Relaxed structures from a DFT study of these cases:
- a Si vacancy with added 2 H near the interface of pseudomorphic Si0.75Ge0.25 on Si(001)
- a Si vacancy near the interface of pseudomorphic Si0.75Ge0.25 on Si(001)

They can include metastable forms and reference structures, such as a clean host or a free molecule. Learned potentials proposed many of the starting structures, and made any amorphous part.

A periodic cell (Ge30H2Si209, charge -1, net moment 1 μB), relaxed in r2SCAN:
241
Lattice="12.174 0 0 0 12.174 0 0 0 32.9198" pbc="T T T"
Si 7.916 0.593 0.696
Si 11.564 1.848 0.701
Si 3.039 3.026 0.719
Si 6.682 4.281 0.698
Ge 10.346 5.469 0.721
Si 1.83 6.678 0.716
Si 5.471 7.919 0.714
Ge 9.122 9.129 0.72
Ge 0.628 10.303 0.698
Si 4.269 11.558 0.723
Ge 0.014 0.019 2.095
Si 3.66 1.209 2.089
Ge 7.311 2.438 2.091
Si 10.969 3.627 2.113
Si 2.408 4.844 2.069
Si 6.107 6.102 2.064
Si 9.752 7.303 2.126
Si 1.231 8.474 2.115
Si 4.858 9.732 2.096
Si 8.474 10.972 2.095
Ge 4.25 5.49 3.446
Si 7.913 6.705 3.445
Si 1.864 0.603 3.475
Si 5.47 1.791 3.469
Si 9.163 3.024 3.484
Si 0.604 4.269 3.468
Si 11.581 7.889 3.483
Si 3.04 9.129 3.474
Si 6.672 10.347 3.469
Ge 10.308 11.562 3.504
Si 3.613 7.312 4.849
Si 7.297 8.511 4.799
Si 10.974 9.704 4.837
Si 2.466 10.967 4.833
Si 6.089 12.171 4.847
Si 9.721 1.238 4.9
Ge 1.211 2.428 4.876
Ge 4.87 3.62 4.884
Ge 8.534 4.873 4.861
Si 0.006 6.072 4.864
Si 7.889 0.634 6.23
Si 1.823 6.677 6.233
Ge 5.481 7.878 6.212
Ge 9.137 9.075 6.211
Ge 0.62 10.361 6.231
Si 4.262 11.607 6.208
Si 11.536 1.819 6.276
Si 3.031 3.043 6.29
Si 6.708 4.247 6.269
Si 10.384 5.459 6.259
Si 12.173 0.022 7.649
Si 3.657 1.218 7.626
Si 7.305 2.433 7.627
Si 10.961 3.644 7.645
Si 2.43 4.871 7.63
Si 6.083 6.048 7.631
Si 9.725 7.243 7.627
Si 1.209 8.492 7.592
Ge 4.881 9.777 7.607
Ge 8.539 10.97 7.621
Si 1.832 0.624 8.995
Si 5.478 1.847 8.985
Si 9.129 3.023 9.002
Si 0.615 4.259 9.009
Si 4.263 5.44 8.993
Si 7.907 6.643 8.982
Ge 11.556 7.909 9.012
Ge 3.005 9.137 9.008
Si 6.71 10.347 9.005
Si 10.376 11.569 9.031
Ge 6.116 0.018 10.379
Si 9.732 1.207 10.376
Si 1.254 2.446 10.367
Si 4.869 3.64 10.384
Si 8.492 4.836 10.359
Si 0.027 6.068 10.393
Ge 3.658 7.261 10.414
Ge 7.317 8.498 10.382
Si 10.953 9.756 10.418
Si 2.375 10.982 10.378
Ge 10.323 5.499 11.744
Si 7.948 0.616 11.79
Ge 11.591 1.791 11.754
Si 3.049 3.052 11.762
Si 6.693 4.244 11.752
Si 1.81 6.665 11.801
Si 5.499 7.868 11.795
Si 9.138 9.154 11.787
Si 0.607 10.338 11.777
Ge 4.218 11.578 11.763
Si 7.316 2.438 13.129
Si 9.699 7.329 13.146
Si 1.24 8.518 13.13
Si 3.619 1.242 13.151
Ge 10.957 3.65 13.188
Si 2.445 4.855 13.16
Si 6.1 6.051 13.15
Ge 4.877 9.711 13.175
Si 8.532 10.967 13.163
Si 0.011 12.13 13.173
Si 1.834 0.584 14.516
Ge 5.477 1.823 14.542
Si 9.087 3.048 14.536
Si 0.645 4.249 14.54
Si 4.276 5.463 14.521
Si 7.903 6.692 14.525
Ge 11.555 7.938 14.515
Si 3.024 9.103 14.549
Si 6.721 10.358 14.545
Si 10.356 11.552 14.534
Ge 9.726 1.218 15.933
Ge 1.223 2.407 15.941
Si 4.861 3.674 15.937
Si 8.496 4.861 15.891
Ge 0.013 6.069 15.94
Si 3.675 7.282 15.887
Si 7.3 8.522 15.887
Si 10.953 9.761 15.931
Si 2.45 10.955 15.886
Si 6.097 12.146 15.939
Si 7.896 0.578 17.33
Si 3.062 3.057 17.326
Si 6.691 4.262 17.288
Si 10.302 5.426 17.27
Si 1.892 6.687 17.282
Si 5.484 7.911 17.268
Si 9.107 9.131 17.257
Si 0.631 10.383 17.253
Si 4.26 11.554 17.281
Si 11.558 1.821 17.356
Si 9.605 7.247 18.56
Si 1.361 8.575 18.557
Si 4.904 9.741 18.647
Si 3.658 1.209 18.657
Si 7.302 2.431 18.657
Si 10.951 3.664 18.69
Si 2.404 4.873 18.687
Si 6.051 6.078 18.65
Si 8.557 10.931 18.678
Si 12.172 12.147 18.683
H 0.238 8.193 19.441
H 10.73 7.602 19.451
Si 1.823 0.629 20.023
Si 5.48 1.819 20.022
Si 9.131 3.01 20.03
Si 4.238 5.479 20.023
Si 7.865 6.668 20.015
Si 3.093 9.155 20.016
Si 6.722 10.333 20.018
Si 0.549 4.399 20.073
Si 10.405 11.413 20.072
Si 9.762 1.146 21.356
Si 1.193 2.491 21.354
Si 4.866 3.651 21.379
Si 8.533 4.856 21.381
Si 12.093 6.322 21.367
Si 3.637 7.308 21.387
Si 7.318 8.508 21.39
Si 11.039 9.493 21.366
Si 2.424 10.963 21.382
Si 6.095 12.161 21.377
Si 7.928 0.587 22.733
Si 11.565 1.82 22.724
Si 3.028 3.052 22.73
Si 6.701 4.254 22.736
Si 10.371 5.493 22.727
Si 1.79 6.699 22.731
Si 5.478 7.907 22.737
Si 9.168 9.117 22.732
Si 0.586 10.323 22.727
Si 4.259 11.562 22.734
Si 3.647 1.22 24.088
Si 7.311 2.42 24.088
Si 10.947 3.65 24.082
Si 2.432 4.882 24.09
Si 6.087 6.08 24.1
Si 9.724 7.288 24.107
Si 1.233 8.527 24.107
Si 4.871 9.735 24.099
Si 8.525 10.932 24.094
Si 0.009 12.165 24.083
Si 5.479 1.819 25.447
Si 0.604 4.258 25.444
Si 11.565 7.908 25.45
Si 10.353 11.559 25.447
Si 1.825 0.609 25.453
Si 9.133 3.032 25.454
Si 4.259 5.47 25.456
Si 7.909 6.685 25.468
Si 3.049 9.13 25.466
Si 6.697 10.342 25.458
Si 9.739 1.207 26.816
Si 1.219 2.438 26.812
Si 4.874 3.644 26.813
Si 8.517 4.854 26.819
Si 12.172 6.082 26.812
Si 3.657 7.299 26.817
Si 7.301 8.515 26.82
Si 10.959 9.733 26.812
Si 2.438 10.96 26.817
Si 6.081 12.168 26.815
Si 7.909 0.6 28.175
Si 11.568 1.824 28.174
Si 3.046 3.041 28.174
Si 6.694 4.247 28.182
Si 10.346 5.467 28.173
Si 1.827 6.691 28.172
Si 5.479 7.904 28.178
Si 9.132 9.127 28.175
Si 0.611 10.345 28.172
Si 4.258 11.566 28.183
Si 3.651 1.219 29.543
Si 7.301 2.422 29.543
Si 10.957 3.646 29.543
Si 2.439 4.869 29.534
Si 6.081 6.076 29.538
Si 9.735 7.294 29.53
Si 1.222 8.519 29.533
Si 4.871 9.731 29.533
Si 8.519 10.952 29.538
Si 0.005 12.171 29.533
Si 1.827 0.605 30.901
Si 5.475 1.821 30.911
Si 9.127 3.032 30.9
Si 0.617 4.258 30.897
Si 4.257 5.474 30.907
Si 7.905 6.69 30.892
Si 11.564 7.902 30.883
Si 3.052 9.12 30.897
Si 6.691 10.343 30.897
Si 10.351 11.568 30.891
Si 8.498 4.86 32.246
Si 10.954 9.729 32.227
Si 2.472 10.955 32.248
Si 9.744 1.212 32.267
Si 1.22 2.432 32.263
Si 4.858 3.648 32.273
Si 0.02 6.091 32.251
Si 3.651 7.299 32.274
Si 7.276 8.508 32.25
Si 6.086 12.164 32.268

A periodic cell (Ge30H2Si209), relaxed in r2SCAN:
241
Lattice="12.174 0 0 0 12.174 0 0 0 32.9198" pbc="T T T"
Si 7.915 0.593 0.7
Si 11.564 1.847 0.703
Si 3.039 3.025 0.722
Si 6.683 4.281 0.702
Ge 10.347 5.468 0.725
Si 1.83 6.678 0.718
Si 5.471 7.919 0.716
Ge 9.123 9.129 0.723
Ge 0.627 10.304 0.701
Si 4.268 11.558 0.727
Ge 0.012 0.019 2.098
Si 3.66 1.208 2.091
Ge 7.311 2.438 2.094
Si 10.971 3.627 2.115
Si 2.408 4.844 2.071
Si 6.108 6.103 2.066
Si 9.753 7.303 2.127
Si 1.23 8.474 2.116
Si 4.857 9.731 2.097
Si 8.474 10.972 2.097
Ge 4.25 5.49 3.446
Si 7.913 6.705 3.446
Si 1.863 0.603 3.476
Si 5.47 1.791 3.47
Si 9.164 3.024 3.485
Si 0.605 4.268 3.469
Si 11.582 7.889 3.484
Si 3.04 9.128 3.474
Si 6.672 10.347 3.469
Ge 10.307 11.562 3.505
Si 3.613 7.311 4.848
Si 7.297 8.511 4.799
Si 10.974 9.704 4.836
Si 2.465 10.966 4.832
Si 6.089 12.17 4.847
Si 9.721 1.238 4.9
Ge 1.211 2.428 4.875
Ge 4.871 3.62 4.883
Ge 8.535 4.873 4.86
Si 0.006 6.071 4.863
Si 7.889 0.634 6.228
Si 1.823 6.676 6.232
Ge 5.481 7.878 6.21
Ge 9.137 9.075 6.21
Ge 0.619 10.36 6.23
Si 4.261 11.607 6.207
Si 11.536 1.819 6.274
Si 3.032 3.042 6.288
Si 6.709 4.247 6.267
Si 10.384 5.459 6.258
Si 12.172 0.022 7.646
Si 3.656 1.217 7.622
Si 7.305 2.433 7.623
Si 10.962 3.644 7.642
Si 2.43 4.87 7.628
Si 6.084 6.048 7.628
Si 9.725 7.243 7.624
Si 1.208 8.492 7.589
Ge 4.881 9.777 7.604
Ge 8.539 10.97 7.618
Si 1.832 0.625 8.991
Si 5.478 1.847 8.98
Si 9.129 3.023 8.998
Si 0.616 4.259 9.006
Si 4.264 5.44 8.988
Si 7.908 6.642 8.979
Ge 11.556 7.909 9.009
Ge 3.005 9.137 9.004
Si 6.71 10.347 9
Si 10.375 11.569 9.028
Ge 6.117 0.018 10.372
Si 9.732 1.207 10.372
Si 1.254 2.445 10.364
Si 4.869 3.64 10.378
Si 8.492 4.834 10.354
Si 0.027 6.068 10.389
Ge 3.658 7.261 10.407
Ge 7.318 8.498 10.376
Si 10.953 9.756 10.414
Si 2.375 10.982 10.373
Ge 11.591 1.791 11.749
Si 6.693 4.242 11.745
Ge 10.323 5.498 11.738
Si 7.947 0.616 11.785
Si 3.05 3.052 11.758
Si 1.811 6.663 11.796
Si 5.499 7.868 11.785
Si 9.137 9.156 11.782
Si 0.607 10.339 11.771
Ge 4.218 11.58 11.754
Si 3.622 1.243 13.145
Si 7.313 2.437 13.124
Si 6.098 6.049 13.137
Si 9.698 7.329 13.137
Si 1.242 8.519 13.121
Ge 10.956 3.65 13.182
Si 2.445 4.853 13.156
Ge 4.88 9.713 13.161
Si 8.532 10.969 13.159
Si 0.012 12.131 13.168
Si 1.837 0.586 14.508
Ge 5.477 1.824 14.543
Si 9.086 3.046 14.527
Si 0.643 4.246 14.536
Si 4.278 5.461 14.512
Si 7.898 6.69 14.51
Ge 11.556 7.938 14.502
Si 3.03 9.106 14.534
Si 6.718 10.36 14.536
Si 10.358 11.554 14.529
Ge 9.727 1.22 15.931
Ge 1.222 2.405 15.939
Si 4.857 3.675 15.936
Si 8.484 4.859 15.875
Ge 0.011 6.071 15.929
Si 3.682 7.287 15.87
Si 7.294 8.518 15.869
Si 10.955 9.759 15.921
Si 2.462 10.958 15.869
Si 6.102 12.145 15.938
Si 10.292 5.42 17.246
Si 9.103 9.121 17.233
Si 0.641 10.389 17.229
Si 7.905 0.57 17.33
Si 3.053 3.065 17.326
Si 6.69 4.256 17.284
Si 1.896 6.697 17.258
Si 5.485 7.912 17.259
Si 4.261 11.56 17.277
Si 11.558 1.821 17.358
Si 9.585 7.234 18.537
Si 1.379 8.589 18.534
Si 6.045 6.075 18.64
Si 4.91 9.744 18.637
Si 3.657 1.218 18.653
Si 7.303 2.422 18.654
Si 10.939 3.674 18.683
Si 2.4 4.9 18.678
Si 8.561 10.904 18.67
Si 0.01 12.138 18.677
H 10.725 7.597 19.403
H 0.242 8.199 19.393
Si 1.811 0.677 20.02
Si 5.48 1.82 20.021
Si 9.143 2.963 20.027
Si 0.512 4.504 20.048
Si 4.233 5.49 20.022
Si 7.862 6.644 20.007
Si 3.095 9.18 20.008
Si 6.726 10.323 20.017
Si 10.442 11.309 20.047
Si 9.784 1.076 21.357
Si 1.17 2.562 21.354
Si 4.863 3.657 21.374
Si 8.528 4.824 21.375
Si 3.641 7.33 21.38
Si 7.314 8.487 21.383
Si 2.429 10.996 21.376
Si 6.099 12.156 21.371
Si 12.052 6.436 21.461
Si 11.079 9.38 21.461
Si 7.932 0.574 22.729
Si 11.565 1.82 22.716
Si 3.024 3.065 22.726
Si 6.695 4.249 22.738
Si 5.477 7.907 22.743
Si 4.264 11.568 22.736
Si 10.325 5.505 22.753
Si 1.812 6.745 22.759
Si 9.145 9.071 22.76
Si 0.632 10.311 22.754
Si 3.645 1.227 24.083
Si 7.313 2.414 24.084
Si 10.95 3.648 24.083
Si 2.421 4.884 24.093
Si 6.082 6.077 24.102
Si 4.874 9.739 24.101
Si 8.536 10.931 24.097
Si 0.005 12.168 24.084
Si 9.699 7.276 24.163
Si 1.257 8.539 24.163
Si 5.478 1.82 25.443
Si 0.601 4.258 25.45
Si 1.83 0.603 25.451
Si 9.127 3.038 25.452
Si 4.252 5.476 25.456
Si 7.882 6.676 25.502
Si 11.565 7.908 25.47
Si 3.076 9.139 25.501
Si 6.703 10.336 25.459
Si 10.356 11.559 25.453
Si 9.741 1.213 26.814
Si 1.216 2.431 26.811
Si 4.869 3.643 26.81
Si 8.511 4.846 26.835
Si 12.171 6.079 26.825
Si 3.664 7.296 26.835
Si 7.294 8.518 26.839
Si 10.959 9.736 26.825
Si 2.444 10.967 26.833
Si 6.086 12.17 26.812
Si 7.91 0.604 28.174
Si 11.568 1.824 28.177
Si 3.046 3.037 28.174
Si 6.685 4.243 28.189
Si 10.343 5.465 28.183
Si 1.828 6.689 28.181
Si 5.479 7.904 28.199
Si 9.13 9.129 28.184
Si 0.614 10.346 28.181
Si 4.267 11.569 28.19
Si 3.655 1.22 29.548
Si 7.297 2.42 29.548
Si 10.957 3.645 29.548
Si 2.439 4.863 29.538
Si 6.083 6.073 29.549
Si 9.734 7.295 29.537
Si 1.222 8.519 29.54
Si 4.869 9.734 29.544
Si 8.519 10.957 29.542
Si 0.005 12.172 29.539
Si 1.828 0.604 30.904
Si 5.475 1.821 30.919
Si 9.125 3.032 30.903
Si 0.618 4.256 30.901
Si 4.257 5.471 30.912
Si 7.907 6.688 30.899
Si 11.564 7.902 30.888
Si 3.051 9.121 30.904
Si 6.692 10.345 30.902
Si 10.351 11.569 30.895
Si 10.953 9.73 32.23
Si 9.743 1.212 32.271
Si 1.221 2.431 32.266
Si 4.859 3.648 32.279
Si 8.499 4.858 32.251
Si 0.021 6.09 32.254
Si 3.65 7.298 32.277
Si 7.277 8.509 32.254
Si 2.47 10.956 32.253
Si 6.086 12.164 32.274

A periodic cell (Ge30H2Si209, charge +1, net moment 1 μB), relaxed in r2SCAN:
241
Lattice="12.174 0 0 0 12.174 0 0 0 32.9198" pbc="T T T"
Si 7.921 0.604 0.695
Si 11.57 1.858 0.698
Si 3.045 3.036 0.718
Si 6.688 4.292 0.698
Ge 10.353 5.478 0.72
Si 1.835 6.689 0.714
Si 5.476 7.93 0.712
Ge 9.128 9.14 0.718
Ge 0.632 10.315 0.697
Si 4.273 11.569 0.722
Ge 0.016 0.032 2.094
Si 3.663 1.221 2.088
Ge 7.315 2.45 2.09
Si 10.975 3.64 2.112
Si 2.412 4.857 2.068
Si 6.111 6.116 2.062
Si 9.756 7.315 2.123
Si 1.234 8.486 2.112
Si 4.861 9.743 2.093
Si 8.477 10.984 2.093
Ge 4.257 5.5 3.443
Si 7.92 6.714 3.442
Si 1.869 0.612 3.471
Si 5.477 1.801 3.466
Si 9.17 3.033 3.48
Si 0.611 4.278 3.465
Si 11.588 7.897 3.479
Si 3.046 9.138 3.47
Si 6.677 10.356 3.464
Ge 10.313 11.571 3.5
Si 6.093 0.007 4.844
Si 3.617 7.323 4.846
Si 7.302 8.523 4.796
Si 10.978 9.714 4.832
Si 2.469 10.977 4.829
Si 9.726 1.249 4.896
Ge 1.215 2.438 4.872
Ge 4.875 3.632 4.88
Ge 8.539 4.884 4.857
Si 0.011 6.083 4.86
Si 7.895 0.642 6.224
Si 1.831 6.685 6.229
Ge 5.489 7.885 6.205
Ge 9.144 9.082 6.206
Ge 0.626 10.368 6.226
Si 4.267 11.614 6.203
Si 11.543 1.827 6.27
Si 3.038 3.05 6.284
Si 6.716 4.255 6.263
Si 10.392 5.467 6.254
Si 0.003 0.031 7.643
Si 3.661 1.227 7.62
Si 7.311 2.443 7.622
Si 10.966 3.653 7.64
Si 2.435 4.88 7.625
Si 6.088 6.058 7.626
Si 9.73 7.253 7.621
Si 1.213 8.503 7.587
Ge 4.885 9.786 7.601
Ge 8.544 10.98 7.616
Si 1.839 0.63 8.987
Si 5.485 1.854 8.977
Si 9.137 3.029 8.995
Si 0.623 4.265 9.003
Si 4.271 5.446 8.985
Si 7.916 6.649 8.976
Ge 11.564 7.915 9.006
Ge 3.013 9.144 9.002
Si 6.718 10.352 8.997
Si 10.383 11.575 9.025
Ge 6.121 0.026 10.37
Si 9.737 1.215 10.371
Si 1.26 2.452 10.362
Si 4.874 3.647 10.377
Si 8.498 4.843 10.353
Si 0.033 6.075 10.387
Ge 3.663 7.268 10.406
Ge 7.324 8.506 10.374
Si 10.958 9.764 10.412
Si 2.381 10.99 10.373
Ge 11.599 1.796 11.747
Si 6.7 4.248 11.743
Ge 10.331 5.504 11.736
Si 7.955 0.621 11.782
Si 3.057 3.057 11.755
Si 1.818 6.669 11.794
Si 5.508 7.873 11.783
Si 9.146 9.161 11.78
Si 0.615 10.344 11.769
Ge 4.228 11.585 11.753
Si 3.627 1.25 13.144
Si 7.318 2.443 13.121
Si 6.104 6.056 13.137
Si 9.704 7.335 13.137
Si 1.248 8.525 13.12
Ge 10.96 3.656 13.181
Si 2.451 4.859 13.154
Ge 4.886 9.719 13.161
Si 8.538 10.974 13.158
Si 0.017 12.138 13.167
Si 1.844 0.591 14.507
Ge 5.485 1.828 14.54
Si 9.093 3.05 14.525
Si 0.651 4.251 14.533
Si 4.285 5.467 14.511
Si 7.906 6.695 14.51
Ge 11.563 7.943 14.501
Si 3.037 9.111 14.533
Si 6.728 10.364 14.537
Si 10.365 11.558 14.528
Ge 9.732 1.225 15.929
Ge 1.227 2.411 15.937
Si 4.862 3.681 15.934
Si 8.489 4.864 15.873
Ge 0.016 6.076 15.927
Si 3.687 7.293 15.869
Si 7.302 8.523 15.872
Si 10.961 9.765 15.921
Si 2.467 10.964 15.869
Si 6.107 12.151 15.935
Si 10.299 5.424 17.244
Si 9.114 9.125 17.236
Si 0.648 10.394 17.229
Si 7.911 0.576 17.328
Si 3.06 3.07 17.324
Si 6.696 4.262 17.282
Si 1.902 6.703 17.256
Si 5.491 7.918 17.257
Si 4.268 11.567 17.276
Si 11.565 1.826 17.355
Si 9.594 7.237 18.539
Si 1.382 8.594 18.534
Si 6.05 6.082 18.637
Si 4.915 9.751 18.635
Si 3.663 1.225 18.65
Si 7.307 2.429 18.651
Si 10.944 3.679 18.68
Si 2.405 4.905 18.675
Si 8.565 10.912 18.669
Si 0.015 12.145 18.674
H 10.736 7.584 19.411
H 0.244 8.206 19.392
Si 1.818 0.684 20.017
Si 5.486 1.827 20.018
Si 9.148 2.971 20.024
Si 0.52 4.507 20.045
Si 4.24 5.497 20.018
Si 7.867 6.65 20.004
Si 3.101 9.187 20.005
Si 6.732 10.331 20.014
Si 10.447 11.322 20.045
Si 9.787 1.087 21.354
Si 1.176 2.567 21.351
Si 4.867 3.665 21.37
Si 8.531 4.832 21.371
Si 3.647 7.338 21.375
Si 7.318 8.496 21.378
Si 2.434 11.004 21.372
Si 6.103 12.165 21.368
Si 12.061 6.434 21.457
Si 11.08 9.4 21.458
Si 7.938 0.584 22.725
Si 11.571 1.83 22.712
Si 3.031 3.074 22.722
Si 6.7 4.257 22.735
Si 10.329 5.514 22.748
Si 5.484 7.917 22.739
Si 0.638 10.323 22.75
Si 4.271 11.577 22.732
Si 1.82 6.757 22.754
Si 9.149 9.081 22.755
Si 0.009 0.005 24.08
Si 3.649 1.237 24.078
Si 7.316 2.424 24.08
Si 10.955 3.658 24.078
Si 2.424 4.894 24.087
Si 6.086 6.087 24.098
Si 4.878 9.749 24.097
Si 8.539 10.942 24.093
Si 9.704 7.287 24.157
Si 1.259 8.55 24.157
Si 1.835 0.614 25.447
Si 5.484 1.83 25.439
Si 9.132 3.049 25.447
Si 0.606 4.27 25.445
Si 10.361 11.569 25.448
Si 4.258 5.488 25.451
Si 7.888 6.687 25.497
Si 11.569 7.919 25.465
Si 3.08 9.149 25.495
Si 6.708 10.347 25.454
Si 6.089 0.007 26.807
Si 9.745 1.224 26.809
Si 1.22 2.443 26.806
Si 4.872 3.655 26.805
Si 8.515 4.858 26.831
Si 0.001 6.091 26.821
Si 3.666 7.308 26.83
Si 7.298 8.529 26.834
Si 10.963 9.748 26.821
Si 2.447 10.979 26.828
Si 7.915 0.616 28.169
Si 11.572 1.835 28.172
Si 3.051 3.049 28.169
Si 6.69 4.255 28.184
Si 10.348 5.477 28.178
Si 1.833 6.701 28.177
Si 5.484 7.915 28.194
Si 9.135 9.14 28.18
Si 0.619 10.358 28.177
Si 4.272 11.58 28.185
Si 0.008 0.011 29.535
Si 3.658 1.233 29.543
Si 7.3 2.432 29.543
Si 10.961 3.657 29.544
Si 2.443 4.876 29.533
Si 6.086 6.086 29.544
Si 9.737 7.308 29.533
Si 1.225 8.531 29.536
Si 4.872 9.746 29.539
Si 8.523 10.969 29.537
Si 1.834 0.616 30.9
Si 5.48 1.832 30.914
Si 9.13 3.043 30.898
Si 0.623 4.267 30.896
Si 4.261 5.483 30.907
Si 7.912 6.7 30.894
Si 11.57 7.914 30.884
Si 3.056 9.132 30.9
Si 6.697 10.357 30.897
Si 10.356 11.581 30.89
Si 8.502 4.872 32.247
Si 7.28 8.522 32.249
Si 10.956 9.743 32.226
Si 2.474 10.969 32.249
Si 6.089 0.003 32.27
Si 9.746 1.225 32.267
Si 1.225 2.444 32.263
Si 4.862 3.661 32.274
Si 0.024 6.103 32.25
Si 3.653 7.31 32.273
